r²SCAN+rVV10 run on Bi4Se3(0001) (R-3m)/C(0001) (P63/mmc) interface finished: work per unit area to separate the interface into two free surfaces = 0.300 J m-2, shortest interfacial contact distance = 3.84 Å, work function of the film minus that of the substrate = 0.112 eV
r²SCAN+rVV10 run on PtP2(100) (Pa-3)/CdS(100) (F-43m) interface finished: work per unit area to separate the interface into two free surfaces = 1.43 J m-2, shortest interfacial contact distance = 2.08 Å, interface dipole potential step ΔV = -0.894 eV
r²SCAN+rVV10 run on bilayer LuOBr finished: energy per unit area required to separate the layers = 0.277 J m-2, in-plane interlayer spring constant per unit area (k∥) = 20.2 GPa/nm, interlayer distance between facing atomic planes = 2.84 Å
r²SCAN+rVV10 run on Zr9S2(001) (I41/amd)/Ca2ZnN2(001) (I4/mmm) interface (remark: this method failed a lab check: work of separation) finished: work per unit area to separate the interface into two free surfaces = 2.21 J m-2
r²SCAN+rVV10 run on Y2Si2O7(110) (C2/m)/TaON(11-1) (P21/c) interface finished: work per unit area to separate the interface into two free surfaces = 1.34 J m-2, shortest interfacial contact distance = 2.12 Å, interface dipole potential step ΔV = -1.28 eV
r²SCAN+rVV10 run on RuAl(110) (Pm-3m)/Ti3AlN(110) (Pm-3m) interface, coincidence cell 3 finished: work per unit area to separate the interface into two free surfaces = 4.90 J m-2, shortest interfacial contact distance = 2.45 Å, work function of the film minus that of the substrate = 1.38 eV
r²SCAN+rVV10 run on CaI2(0001) (P-3m1)/SrCaSi(100) (Pnma) interface finished: work per unit area to separate the interface into two free surfaces = 0.223 J m-2, shortest interfacial contact distance = 3.37 Å, interface dipole potential step ΔV = 0.594 eV
r²SCAN+rVV10 run on C2/m Ni3Sn4(20-1) on Pnma CaH2(001) (remark: this method failed a lab check: work of separation) finished: work per unit area to separate the interface into two free surfaces = 1.02 J m-2
r²SCAN+rVV10 run on Mo2B(101) (I4/mcm)/Cu(111) (Fm-3m) interface, coincidence cell 2 finished: work per unit area to separate the interface into two free surfaces = 3.70 J m-2, shortest interfacial contact distance = 2.21 Å, work function of the film minus that of the substrate = -0.828 eV
r²SCAN+rVV10 run on Rh(100) (Fm-3m)/TiAlN2(001) (P4/mmm) [rock salt (100)] interface finished: work per unit area to separate the interface into two free surfaces = 4.06 J m-2, shortest interfacial contact distance = 2.11 Å, work function of the film minus that of the substrate = 3.53 eV
r²SCAN+rVV10 run on MnTiO3(0001) (R-3)/BaMg2Bi2(0001) (P-3m1) interface finished: work per unit area to separate the interface into two free surfaces = 1.70 J m-2, shortest interfacial contact distance = 2.26 Å, interface dipole potential step ΔV = -2.26 eV
r²SCAN+rVV10 run on Fm-3m Pt(100) on R-3c LaCuO3(01-12), fit 3 finished: work per unit area to separate the interface into two free surfaces = 3.15 J m-2, shortest interfacial contact distance = 2.02 Å, work function of the film minus that of the substrate = -0.520 eV
r²SCAN+rVV10 run on Immm Na2PtO2(001) on Fm-3m CaF2(110) finished: work per unit area to separate the interface into two free surfaces = 0.731 J m-2, shortest interfacial contact distance = 2.18 Å, interface dipole potential step ΔV = 0.559 eV
r²SCAN+rVV10 run on P-3m1 Mg3Nb6O11(01-12) on F-43m CdS(110) finished: work per unit area to separate the interface into two free surfaces = 1.36 J m-2, shortest interfacial contact distance = 2.38 Å, interface dipole potential step ΔV = -1.12 eV
r²SCAN+rVV10 run on Fm-3m LaSb(100) on I-42d MgGeP2(110) (remark: this method failed a lab check: work of separation) finished: work per unit area to separate the interface into two free surfaces = 0.818 J m-2
r²SCAN+rVV10 run on Fm-3m ErAs(100) on Pm-3m SrTl(100) finished: work per unit area to separate the interface into two free surfaces = 1.28 J m-2, shortest interfacial contact distance = 3.04 Å, work function of the film minus that of the substrate = 1.37 eV